DFT results

HSE06 run on cation-codoped polar orthorhombic HfO2 containing Sr (6.25% of cation sites) and W (6.25% of cation sites), stress-free, one Hf28Sr2W2O64 SQS, monodomain, 1 = long axis, 3 = polarization direction with fluorite as the nonpolar reference (remark: not checked against measurements) finished: elastic constant C11 = 275 GPa, elastic constant C22 = 373 GPa, elastic constant C33 = 373 GPa, elastic constant C23 = 120 GPa, elastic constant C13 = 79 GPa, elastic constant C12 = 104 GPa
r2SCAN run on amorphous In-Zn oxide (In:Zn = 2:1), 24 Zn atoms, defect-free, quenched sample 7 (remark: not checked against measurements; a learned potential made the glass) finished: standard deviation over atoms of the initial-state Zn 1s shift = 0.14 eV, lowest initial-state Zn 1s binding-energy shift (relative to their mean) = -0.26 eV, highest initial-state Zn 1s binding-energy shift (relative to their mean) = 0.26 eV
HSE06 ΔSCF on r2SCAN+rVV10 geometries run on hydroxylated m-ZrO2(-111) at a bridging OH coverage of 4.5 nm⁻², C atom (bonded to 3 H and C; one of 4 alike) of intact adsorbed Si(OEt)4, at a coverage of 0.75/nm² (remark: not checked against measurements; a bond of the surface opens) finished: core-level C 1s binding-energy shift (relative to C bonded to 3 H and C in gaseous Si(OEt)4) = -0.44 eV
HSE06 on r2SCAN geometries run on cubic C (space group Fd-3m), C vacancy at the 90° Shockley partial dislocation, Burgers vector 1/6⟨112⟩, line along ⟨110⟩, glide plane (111), core structure: glide set, with the double-period reconstruction, one defect per 10.1 Å of line (remark: the same calculation in r2SCAN missed its lab check in Si) finished: binding energy to the dislocation (positive if they attract, Fermi level at mid-gap, charge 0 at the core and -1 in the bulk) = 2.86 eV, binding energy to the dislocation (positive if they attract, charge +1) = 2.74 eV, binding energy to the dislocation (positive if they attract, charge 0) = 3.23 eV, binding energy to the dislocation (positive if they attract, charge -1) = 2.68 eV, binding energy to the dislocation (positive if they attract, charge -2) = 3.36 eV